First-principles data

Within rVV10, tetragonal AgCdSb₃ in I4mm is found to have a ρ_calc of 7.105 g/cm³, a mean nearest-neighbour distance of 2.954 Å, an a of 4.018 Å, a c lattice constant of 16.95 Å and a mean Ag-site bond distance (CN = 10) of 3.164 Å.